* NaInGeO₄ [I4̄]: MACE-MPA-0 (machine-learned potential) formation energy -1.82 eV per atom
* CaLaPd₆Au₄ [Immm]: DFT (r2SCAN) formation energy -0.58 eV per atom
* AgBiS₂ [P4̄m2]: DFT (r2SCAN) formation energy -0.20 eV per atom [experimental value: AgBiS2 (phase not stated): formation enthalpy -118.6 kJ/mol (298 K, EMF)]
* Co₃NiMn₄ [Im3̄m]: r2SCAN+rVV10 formation energy -0.23 eV per atom
* ZrB [Cmcm]: r2SCAN-L formation energy -0.69 eV per atom
* BeZn2STe2 [P63mc]: DFT-PBEsol formation energy -0.49 eV per atom
* Ti₄SiC₂Sb [P6̄m2]: hybrid DFT (HSE06) (remark: doubtful: it includes the strain energy of another functional's geometry) formation energy -0.83 eV per atom
* BaGeF6 [Fm-3m]: DFT (r2SCAN) formation energy -3.29 eV per atom
* CuAgBr₂Cl₂ [C2]: rev-vdW-DF2 (remark: not the ground state; doubtful: it includes the strain energy of another functional's geometry) formation energy -0.52 eV per atom
* Pt₂CuAl [Cmmm]: DFT (r2SCAN) formation energy -0.72 eV per atom
* AgCuCdGeS₄ [I4̄]: SOGGA formation energy -0.37 eV per atom
* VNO₂F₆ [Cmmm]: optPBE-vdW formation energy -1.97 eV per atom
* Sn3Ge8Pb [P3m1]: DFT (LDA) formation energy 0.11 eV per atom
* ZrGaAl₂ [I4/mmm]: rVV10 formation energy -0.46 eV per atom
* Ba₂PtCuSb₂ [P6̄m2]: hybrid DFT (HSE06) formation energy -0.99 eV per atom
* CrMnCoSi [F4̄3m]: DFT-PBEsol (remark: doubtful) formation energy -0.36 eV per atom
* La5Ga [Cmmm]: PET-OMat-S (machine-learned potential) formation energy -0.14 eV per atom
* TiWPt6 [P-6m2]: DFT (LDA) formation energy -0.58 eV per atom
* LaCuO₂ [P6₃/mmc]: PBEsol+D3(BJ) formation energy -2.31 eV per atom
* SnHfNb₂S₈ [P2/m]: rVV10 formation energy -1.07 eV per atom
* wurtzstannite Cu₂ZnSiSe₄: hybrid DFT (HSE06) formation energy -0.55 eV per atom
* K₂HgSiS₃Se [Cm]: DFT-PBEsol formation energy -0.81 eV per atom
* Co₄HfZrGe₄ [Cmmm]: DFT-PBEsol formation energy -0.53 eV per atom
* Cu₅S₂SeTe₂ [R3m]: r2SCAN+D3(BJ)-ATM formation energy -0.15 eV per atom
* Zr₃MoW₂Si₃ [Amm2]: PET-OMat-S (machine-learned potential) formation energy -0.59 eV per atom
* ZrNbSi2 [P21/m]: DFT-PBEsol formation energy -0.82 eV per atom
* Cd₂Zn [C2/m]: hybrid DFT (HSE06) formation energy 0.04 eV per atom
* Sr₂Au₂Zn₃Si₃ [C2]: DFT-PBEsol formation energy -0.39 eV per atom
* VMoSSe₃ [P3m1]: rVV10 formation energy -0.70 eV per atom
* Lu₂C₃N₆ [R3̄c]: SevenNet-l3i5 (machine-learned potential) formation energy -0.91 eV per atom
* V₄Rh₄Ga₂BiSb [I4̄]: DFT (r2SCAN) formation energy -0.32 eV per atom
* Ti3CO8 [P1]: hybrid DFT (HSE06) formation energy -2.57 eV per atom